First-principles data

crystal & system & method & remark & lower end of the estimated range of log10 of the NiAl(110) versus SiO$_2$ uptake-rate ratio at 350 °C & upper limit of the common logarithm of the ratio of the uptake rate on the (110) surface of NiAl to that on SiO$_2$ at 350 °C \\
\hline
bare NiAl(110) vs. a-SiO$_2$, σ(OH) = 4.1 nm⁻² & initial uptake of Mo(CO)6 with no inhibitor, partial pressure of the precursor: 10 Pa & transition-state theory on r2SCAN+rVV10 (no better than guessing on published processes) & this method missed its lab check on sticking probabilities; first steps on ideal surfaces, not a film's selectivity; one patch of a glass that a learned potential made; the limits are for a further step that takes 1 s or no time; the slab has a lower form; this approach missed its lab check on selectivity & 4.6 & 7.9 \\